Calculated properties

a mean-field microkinetic model on optB88-vdW//rev-vdW-DF2 (worse than guessing on published processes) gives Ir deposition on the (211) face of Ir via thermal ALD half-cycles of Ir(acac)3 and Si2H6 (doses: 10 Pa for 2 s then 100 Pa for 10 s, with 5 s purges, acac: acetylacetonate) (remark: this model missed its lab check; every site acts as a step edge in the model; the model has no sink for the precursor's carbon, so any that stays limits growth; no growth of Ir, with solid SiC favoured; that may be false, as this functional puts deposition too far uphill) a net GPC (Ir, 100 °C) of 0.00 atoms/nm² and a net GPC (Ir, 200 °C) of 0.00 atoms/nm².